the aqueous cleavage of the Si-N bond of Si(NHSiH3)(NH2)2-NH2 (a cluster model of silicon nitride) by HF2⁻ with NH4⁺ (3 further explicit waters, etchant at 1 mol/L, its parts already together, associative path) was studied in ωB97M-V/C-PCM//B3LYP-D4 (remark: this method missed its lab check; ωB97M-V's Si-N barriers are far below those from measured etch rates), where its ΔG‡ at 25 °C (maximum rise in G from the reactants or any prior minimum) equals 39.0 kJ mol⁻¹ and its log10 of the Eyring rate constant per bond (s⁻¹) at 25 °C and 1 M preassociated etchant equals 6.0.